First-principles data

compound & space group & case & method & remark & result \\
\hline
ordered Zr0.75Ti0.25N & #2 & neutral Zr-on-Ti antisite, calculated in a cell of 32 atoms & r²SCAN+D3(BJ)-ATM & - & density of states within about 0.4 eV of the Fermi level 0.357 states/eV per atom \\
ZrTi3O8 & P-4m2 & neutral Ti vacancy (site 1 of 2), 48-atom cell & r2SCAN meta-GGA & - & mean outward shift of the defect site's first shell of neighbours 0.149 Å; largest shift of a host atom 0.535 Å \\
Ru2ZnAl3 & #123 & - & r²SCAN+SOC & - & density of states within about 0.4 eV of the Fermi level 0.271 states/eV per atom \\
Mg2Au3Bi & #123 & (110) facet, 9.4 Å thick layer & r²SCAN+SOC & doubtful & density of states within about 0.2 eV of the Fermi level 0.280 states/eV per atom \\